Simulation summary

Formula; Case; Functional; Ionization energy [eV]
Si2Ge2H; nanosheet; PBE; 4.35
Ruddlesden-Popper Rb2CdCl4(1 0 0) surface; 10.4 Å thick film; r²SCAN; 6.53